Calculated properties

Crystal & Space group & Case & Functional & Remark & Result \\
\hline
HfVGe & P4/nmm & - & PBEsol & - & electronic DOS in a window of about ±0.2 eV centered on the Fermi energy 0.413 states/eV per atom \\
In$_{2}$Ga$_{2}$AlAs$_{5}$ (indium gallium aluminum arsenide) & I$\bar{4}$m2 & (100) surface, 4.1 Å film & HSE12s+SOC & - & calculated E$_{gap}$ 2.05 eV \\
CeIr$_{2}$Ge$_{2}$ (cerium iridium germanide) & P4/nmm & (100) surface, 8.4 Å film & PBEsol & - & spin polarisation near the Fermi level 2.51 %; largest local spin magnetic moment μ$_{spin}$ 0.061 μB \\
IrRhGe4 & I41/amd & (100) surface, 8.3 Å film & PBEsol & - & WF 4.73 eV \\
Ca$_{3}$PdGa$_{3}$Ge$_{2}$ (calcium palladium gallium germanide) & P$\bar{6}$2m & (10$\bar{1}$0) surface, 6.0 Å film & HISS & - & electronic DOS in a window of about ±0.2 eV centered on the Fermi energy 0.561 states/eV per atom \\
La$_{3}$Ni$_{4}$Si$_{2}$ (lanthanum nickel silicide) & C2/m & (010) surface, 8.0 Å film & HSE06 & - & electronic DOS in a window of about ±0.2 eV centered on the Fermi energy 0.647 states/eV per atom \\
intermetallic SrZn$_{2}$In & R3m & - & HSE12s & - & electronic DOS in a window of about ±0.4 eV centered on the Fermi energy 0.406 states/eV per atom \\
W$_{2}$TiMoSe$_{8}$ (tungsten titanium molybdenum selenide) & Pmm2 & Bi$_\text{Se}$ (next to 1 Mo and 2 W), 1 in 16 & HSE06 & - & electronic DOS in a window of about ±0.4 eV centered on the Fermi energy 0.268 states/eV per atom \\
β-RbCuC$_{2}$ & - & (110) surface, 6.3 Å film & r²SCAN & - & E$_{vac}$ − E$_{VBM}$ 4.46 eV \\
Mn$_{2}$Co$_{3}$NiAu$_{2}$N & Fmm2 & - & r²SCAN & - & electronic DOS in a window of about ±0.4 eV centered on the Fermi energy 0.554 states/eV per atom; spin polarisation near the Fermi level -24.94 %; largest local spin magnetic moment μ$_{spin}$ 3.360 μB \\
intermetallic CaSc$_{4}$Ga$_{5}$ & P4/mmm & (110) surface, 9.5 Å film & r²SCAN & - & WF 3.65 eV \\
intermetallic TiRuZn & I4mm & neutral V$_\text{Ru}$, 27-atom cell, from the pure elements & HSE06 & doubtful: it includes the strain energy of another functional's geometry & defect formation enthalpy ΔH$_{f}$ 2.81 eV \\
Rb₂PdPtO₄(010) surface & Amm2 & thickness t = 12.1 Å & v2-sregTM & - & WF 3.64 eV \\
YPt6B2 & P6/mmm & neutral Y vacancy, 54-atom cell & HSE12s & - & electronic DOS in a window of about ±0.4 eV centered on the Fermi energy 0.245 states/eV per atom \\
Al5Se8 & F-43m & - & PBEsol+D3 & - & electronic DOS in a window of about ±0.4 eV centered on the Fermi energy 0.443 states/eV per atom \\
Bi$_{3}$GaS$_{3}$TeSe$_{2}$ & Pm & - & r2SCAN+rVV10 & - & mass density 6.372 g cm⁻³; mean NN distance 2.619 Å; length of lattice vector a 6.916 Å; lattice parameter b 4.041 Å; c lattice constant 10.41 Å; conventional unit cell angle β 105.0 degrees \\
Sr$_{3}$In$_{2}$As$_{4}$ (strontium indium arsenide) & C2/m & - & SevenNet-l3i5 (machine-learned potential) & - & E$_{form}$ -0.83 eV atom⁻¹ \\
intermetallic Ti$_{2}$TaMo$_{6}$ & C2/m & (010) surface, 6.6 Å film & EAM (force field) & - & surface energy 2.20 J/m2 \\
intermetallic Mg$_{3}$CoAu$_{2}$ & P4/mmm & - & PBEsol & - & average volume per atom 15.9 Å³/atom \\
intermetallic Pt$_{3}$Pd$_{2}$ & I4/mmm & (110) surface, 7.8 Å film & HSEsol & doubtful: it includes the strain energy of another functional's geometry & surface energy 2.05 J/m2 \\
intermetallic Pd$_{9}$Ag$_{2}$Sn & P4/mmm & neutral He$_\text{i}$, 24-atom cell, from the pure elements & r2SCAN+SOC & doubtful: it includes the strain energy of another functional's geometry & defect formation enthalpy ΔH$_{f}$ 3.27 eV \\
RbKCd$_{2}$As$_{2}$ (rubidium potassium cadmium arsenide) & P4mm & neutral Cd$_\text{i}$, 24-atom cell, from the pure elements & LDA & doubtful: it includes the strain energy of another functional's geometry & defect formation enthalpy ΔH$_{f}$ 1.80 eV \\
intermetallic Ni$_{5}$ZnAl$_{2}$ & Cmmm & neutral V$_\text{Zn}$, 32-atom cell, from the pure elements & LDA & doubtful: it includes the strain energy of another functional's geometry & defect formation enthalpy ΔH$_{f}$ 2.53 eV \\
Be$_{2}$Sn$_{2}$P$_{3}$Bi & P1 & - & HSE06 & - & calculated E$_{gap}$ 0.69 eV \\
stannite-type Cu$_{2}$ZnSiTe$_{4}$ & - & Ge$_\text{Zn}$, 1 in 4 & LDA & doubtful: it includes the strain energy of another functional's geometry & energy of substitution 1.56 eV \\
TiSTe & R-3m & sheet, 2 layers & HSE06+D3(BJ) & - & calculated E$_{gap}$ 0.00 eV \\
ZrMoO$_{4}$ (zirconium molybdenum oxide) & I4$_{1}$/amd & (110) surface, 7.0 Å film & r²SCAN & doubtful: two programs disagree under PBEsol & surface energy 1.45 J/m2 \\
Ag$_{2}$HgSnS$_{2}$Se$_{2}$ & C2 & Te$_\text{Se}$, 1 in 8 & r²SCAN & - & energy of substitution 0.31 eV \\
Sr5N2S2 & C2/m & - & PBEsol & - & directional harmonic mean hole mass ⟨1/m$_{h}$*⟩⁻¹ 2.087 m_e; polycrystalline shear modulus in the Voigt-Reuss-Hill approximation 26.04 GPa; VRH Young's modulus 67.08 GPa; ν$_{VRH}$ 0.288; speed of sound (longitudinal, polycrystalline) 4.683 km s⁻¹; polycrystalline transverse sound velocity 2.555 km s⁻¹ \\
intermetallic La$_{3}$NiAl$_{5}$ & P31m & Ge$_\text{Al}$ (9-fold site), 1 in 15 & r2SCAN+rVV10+SOC & - & electronic DOS in a window of about ±0.4 eV centered on the Fermi energy 0.586 states/eV per atom \\
intermetallic Pd$_{4}$Ag$_{2}$Hg & Immm & - & HSE06 & - & calculated E$_{gap}$ 0.00 eV \\
Ba$_{3}$RuN$_{3}$ (barium ruthenium nitride) & P6$_{3}$/m & (0001) surface, 10.9 Å film & HSE06 & doubtful: the gap is so narrow that the bands may be crossed or inverted & calculated E$_{gap}$ 0.07 eV \\